Calculated properties

GaAl$_{2}$B$_{2}$As$_{5}$ (Imm2); PET-OMAD-S (machine-learned potential); minimum optical phonon frequency ω$_{min}$ at the Γ point (imaginary modes negative): 62.63 cm^-1; direction-averaged lattice contribution to the thermal conductivity at room temperature: 24.69 W/(m·K); average lattice thermal conductivity of the isotopically pure crystal at room temperature: 25.40 W/(m·K)